Within r2SCAN, CaPu2F7 (R-3m) is found to have a volume of 16 Å^3/atom.
LaNi4Ge2 (R-3m) was studied in r2SCAN, where its average Bader charge of La equals 1.46 e, its average Bader charge of Ni equals -0.16 e and its average Bader charge of Ge equals -0.42 e.
Mg2NbBO6 (Pnma) was studied in r2SCAN, where its b-axis hole effective mass equals 3.1 m_e, its c-axis hole mass m_h,c equals 4.6 m_e and its a-axis hole effective mass equals 5.7 m_e.
Cu4Se3Br (Pmn2_1) was studied in r2SCAN, where its DOS at the Fermi level equals 0.65 per eV per atom.